Formula & Case & Functional & Length of the new Cl-Li bond in the product [Å] \\
\hline
LiF(100) surface & ligand transfer F* + BCl3 → Cl* + BFCl2, which hands Cl to a top Li atom (originally bonded to 5 F), 1.18 nm^2 surface supercell & r2SCAN+rVV10 & 2.37 \\